DFT results

r2SCAN+D3(BJ) gives TaNb$_{3}$VN$_{5}$ in P3m1, #156 a density of electronic states g(E) within roughly 0.4 eV on either side of the Fermi level of 0.144 states/eV per atom.
DFT (PBEsol) gives a neutral vacant Sn site (Va$_{Sn}$) in CdSn$_{2}$Te$_{3}$ in I4/mmm, #139 (30 atoms per supercell) a density of electronic states g(E) within roughly 0.4 eV on either side of the Fermi level of 0.297 states/eV per atom.
HSE06 hybrid DFT predicts that a substitutional Mn impurity at the Ru site (Mn$_{Ru}$) in TaRuPd$_{2}$ in P4/mmm, #123 (sublattice concentration 1/8) has a density of electronic states g(E) within roughly 0.4 eV on either side of the Fermi level of 0.356 states/eV per atom, a spin polarization around the Fermi energy of -22.19 %, a net spin magnetisation per cell of 5.713 μ_B and a largest atomic spin magnetic moment of 4.252 μ_B.
vdW-DF3-opt2 predicts that Sc8Se in P-62m has a density of electronic states g(E) within roughly 0.4 eV on either side of the Fermi level of 1.223 states/eV per atom.
DFT (PBEsol) gives a neutral vacant As site (Va$_{As}$) in NaCl-type indium(III) arsenide (32 atoms per supercell) a density of electronic states g(E) within roughly 0.4 eV on either side of the Fermi level of 0.454 states/eV per atom.
HISS predicts that a neutral vacant Se site (Va$_{Se}$) (site 8 of 9) in Hf$_{4}$TaSSe$_{9}$ in P1, #1 (30 atoms per supercell) has a density of electronic states g(E) within roughly 0.4 eV on either side of the Fermi level of 0.045 states/eV per atom.
r2SCAN meta-GGA predicts that a neutral vacant C site (Va$_{C}$) (site 7 of 8) in HfTa$_{3}$V$_{4}$C$_{8}$ in Pm, #6 (32 atoms per supercell) has a density of electronic states g(E) within roughly 0.4 eV on either side of the Fermi level of 0.434 states/eV per atom.
DFT (PBEsol) gives a substitutional Mn impurity at the Ti site (Mn$_{Ti}$) in TiPo in P6$_{3}$/mmc, #194 (sublattice concentration 1/18) a density of electronic states g(E) within roughly 0.4 eV on either side of the Fermi level of 0.988 states/eV per atom, a spin polarization around the Fermi energy of 0.37 %, a net spin magnetisation per cell of 3.37 μ_B and a largest atomic spin magnetic moment of 3.590 μ_B.